At the r2SCAN ΔSCF on r2SCAN+rVV10 geometries level, a surface O atom (bonded to 2 Hf, and to Hf of the adsorbate; accepting an H bond from O; 0.2 Å below the adsorbate-free surface's top heavy atom) beside intact adsorbed Hf(NMe2)4 on (001)-oriented monoclinic HfO$_2$ after surface hydroxylation (7.6 × 10¹⁴ OH/cm² in bridging sites) (adsorption density 0.95 nm⁻²) (remark: its lab check passed, but had no case like this; at best metastable, as a reacted form is lower) shows a core-level O 1s binding energy (from the vacuum level of the adsorbate-free surface, calibrated to one measured line) of 535.28 eV, a core-level O 1s binding-energy shift (relative to the substrate's own line) of -0.02 eV, an initial-state part of the O 1s shift (relative to the substrate's own line) of -0.05 eV and a final-state (screening) part of the O 1s shift (relative to the substrate's own line) of 0.03 eV.
At the HSE06 ΔSCF on r2SCAN+rVV10 geometries level, a surface O atom (bonded to H and Al, and to Hf of the adsorbate; donating an H bond to O; 0.6 Å below the adsorbate-free surface's top heavy atom) beside intact adsorbed Hf(MeCp)2Me(OMe) on amorphous Al2O3 with 7.2 OH per nm² (coverage 0.45 per nm²) (remark: its lab check passed, but had no case like this; one small patch, and a learned potential made the glass; the surface is metastable, as it has a lower form; a bond of the surface opens) shows a core-level O 1s binding energy (from the vacuum level of the adsorbate-free surface, calibrated to one measured line) of 536.37 eV and a core-level O 1s binding-energy shift (relative to the substrate's own line) of 0.37 eV.
According to PBEsol ΔSCF on r2SCAN+rVV10 geometries, an O atom (in CoHO2; bonded to O and Co; accepting an H bond from O) of the adsorbed product of the step O-Co(C5H5)* + H2O2 → O-Co(OOH)* + CpH (earlier: CoCp2 binds at O-H and loses Cp as CpH) on α-cristobalite SiO$_2$(101) with 4.9 Q³ silanols/nm² (adsorption density 0.61 nm⁻²) (remark: its lab check passed, but had no case like this; the product may have lower forms) has a core-level O 1s binding energy (from the vacuum level of the adsorbate-free surface, calibrated to one measured line) of 537.93 eV and a core-level O 1s binding-energy shift (relative to the substrate's own line) of -0.01 eV.
At the HSE06 ΔSCF on r2SCAN+rVV10 geometries level, an O atom (in OH; bonded to H, and to 3 La of the surface; donating an H bond to O) of reacted H2O2 (split into 2 × OH (on La)) on bare (0001)-oriented slab of hexagonal La$_2$O$_3$ (adsorption density 0.83 nm⁻²) (remark: its lab check passed, but had no case like this; other products may be lower; a little less sure, as it converged slowly) shows a core-level O 1s binding energy (from the vacuum level of the adsorbate-free surface, calibrated to one measured line) of 535.13 eV.
At the r2SCAN ΔSCF on r2SCAN+rVV10 geometries level, a surface O atom (bonded to H and 3 Zn; donating an H bond to O; 1.8 Å below the adsorbate-free surface's top heavy atom) beside reacted acetylacetone (enol) (split into C5H7O2 (on Zn) and H (on O)) on fluorinated ZnO(10$\bar{1}$0) surface of wurtzite, 11.9 F per nm² (adsorption density 0.75 nm⁻²) (remark: its lab check passed, but had no case like this; the surface is metastable, as it has a lower form; other products may be lower) shows a core-level O 1s binding energy (from the vacuum level of the adsorbate-free surface, calibrated to one measured line) of 538.48 eV, a core-level O 1s binding-energy shift (relative to the substrate's own line) of 1.31 eV, an initial-state part of the O 1s shift (relative to the substrate's own line) of 0.51 eV and a final-state (screening) part of the O 1s shift (relative to the substrate's own line) of 0.80 eV.